DFT results

[SevenNet-0 (machine-learned potential)] Zr3Hf2C5 [C2/m]: ΔHf = -0.92 eV/atom
[HSE] Sr3SSe2 [P-3m1]: ΔHf = -2.28 eV/atom
[GGA-PBEsol] MoTiV2O8 [Cmm2]: ΔHf = -2.47 eV/atom
[HSE] MoVP2 [P-3m1] (remark: doubtful: it includes the strain energy of another functional's geometry): ΔHf = -0.84 eV/atom
[GGA-PBEsol] Pd3AuZn [C2/c]: ΔHf = -0.29 eV/atom
[WC] Ir4Zr3HfCa2 [C222] (remark: doubtful: it includes the strain energy of another functional's geometry): ΔHf = -0.68 eV/atom
[GGA-PBEsol] Mg4Zn4SeTe7 [Pmm2]: ΔHf = -0.63 eV/atom
[GGA-PBEsol] ScPt2Zn [I-4m2]: ΔHf = -0.92 eV/atom